First-principles data

HSE06 predicts that the (110) face of orthorhombic HgZnSeTe (Pmn21, No. 31) (7.7 Å thick film) (remark: doubtful: this k-mesh is coarse for a metal) has an ionization potential (IP) of 5.9 eV.
PBEsol predicts that the (001) face of orthorhombic antiperovskite Ba3SiO (7.4 Å thick film) has an ionization potential (IP) of 1.8 eV.
HSEsol gives a free-standing 2D crystal of monoclinic CuB2C8N8 (C2/m, No. 12) (2 ML) an ionization potential (IP) of 10.8 eV.
SCAN gives a free-standing 2D crystal of orthorhombic TaO2I (Cmcm, No. 63) (layer count 1) an ionization potential (IP) of 5.8 eV.
BEEF-vdW predicts that the (010) face of monoclinic InAl2B2As5 (Cm, No. 8) (5.6 Å thick film) has an ionization potential (IP) of 5.3 eV.
HSE06 predicts that the (100) surface of Cd4ZnS4Te (I-4m2) (4.1 Å film) has an ionization potential (IP) of 5.6 eV.
PBEsol+D3 gives the (110) surface of NaAuC2 (P4/mmm) (13.1 Å film) an ionization potential (IP) of 5.6 eV.
PBEsol gives the (11-20) face of trigonal LiRaFeF6 (P312, No. 149) (10.6 Å thick film) an ionization potential (IP) of 6.8 eV.
HSE06 predicts that the (100) surface of NaBaAgSnSe4 (I-4) (7.4 Å film) has an ionization potential (IP) of 6.0 eV.
BLYP predicts that the (100) face of orthorhombic CdHg2SSe2 (Cmc21, No. 36) (19.2 Å thick film) has an ionization potential (IP) of 5.3 eV.
HISS predicts that the (010) face of orthorhombic Sc2S3 (Fddd, No. 70) (10.3 Å thick film) has an ionization potential (IP) of 6.5 eV.
r2SCAN gives the (100) face of tetragonal MgZn2Se3 (I-4m2, No. 119) (8.1 Å thick film) an ionization potential (IP) of 6.2 eV.
vdW-DF predicts that a free-standing 2D crystal of rhombohedral Y2GeCl2 (R-3m, No. 166) (2 ML) has an ionization potential (IP) of 4.2 eV.
HSE06 gives the (010) surface of Cd4HgSeTe4 (Cm) (6.8 Å film) an ionization potential (IP) of 5.7 eV.
r²SCAN+D3(BJ) predicts that a free-standing 2D crystal of orthorhombic BiSbS2I2 (Pmn21, No. 31) (2 ML) has an ionization potential (IP) of 5.9 eV.
r²SCAN+SOC gives the (110) surface of In2NAs (Pmc21) (13.5 Å film) an ionization potential (IP) of 5.1 eV.
r2SCAN predicts that the (10-10) surface of PdTl2F6 (P-3m1) (10.2 Å film) has an ionization potential (IP) of 7.0 eV.
r2SCAN gives the (100) surface of SrTe3 (P-421m) (3.9 Å film) an ionization potential (IP) of 4.6 eV.
HSE06 gives a free-standing 2D crystal of ZnIn2Se4 (remark: doubtful) an ionization potential (IP) of 6.9 eV.
r2SCAN predicts that the (11-20) surface of Cd2ZnSSe2 (P3m1) (4.1 Å film) has an ionization potential (IP) of 6.1 eV.
r2SCAN predicts that the (010) face of orthorhombic SrAu2SnSe4 (I222, No. 23) (15.8 Å thick film) has an ionization potential (IP) of 5.6 eV.
r2SCAN gives the (10-10) face of rhombohedral SrMgSe2 (R-3m, No. 166) (9.5 Å thick film) (remark: doubtful: the cells may differ in a second way, such as a distortion that only some of them made, so their differences needn't come from the stated change) an ionization potential (IP) of 4.5 eV.
TASK predicts that a slab cut parallel to the (110) plane of BaPdS2 (~11 Å thick, outermost Ba replaced by Sr) has an ionization potential (IP) of 3.6 eV.
BEEF-vdW gives the (11-20) face of rhombohedral TlAsTe2 (R3m, No. 160) (10.4 Å thick film) an ionization potential (IP) of 4.8 eV.
r²SCAN+rVV10 gives the (100) surface of Na3CrO4 (I-42m) (5.0 Å film) an ionization potential (IP) of 2.7 eV.
TASK predicts that a slab cut parallel to the (100) plane of CaAl2Se4 (thickness: approx. 7 Å, indexing: ordered cell, substitution: Te for outermost Se) has an ionization potential (IP) of 6.3 eV.
rVV10 predicts that a free-standing 2D crystal of rhombohedral PbBi2S4 (R-3m, No. 166) (layer count 1) has an ionization potential (IP) of 6.6 eV.
r2SCAN predicts that the (110) face of monoclinic Li2CaBr4 (C2/m, No. 12) (16.2 Å thick film) has an ionization potential (IP) of 7.3 eV.
HSE06 gives the (11-20) face of rhombohedral ordered AlP0.5Sb0.5 (R3m, No. 160) (8.2 Å thick film) an ionization potential (IP) of 5.5 eV.
MS0 gives the (100) face of tetragonal PbSnSe2 (P4/nmm, No. 129) (6.5 Å thick film) an ionization potential (IP) of 4.4 eV.
HSE06 gives the (100) face of tetragonal Cs2SnCl2At2 (I4/mmm, No. 139) (8.3 Å thick film) an ionization potential (IP) of 5.1 eV.
rVV10 predicts that a free-standing 2D crystal of monoclinic In2Ga4Te3S3 (Cm, No. 8) (2 ML) (remark: doubtful) has an ionization potential (IP) of 5.8 eV.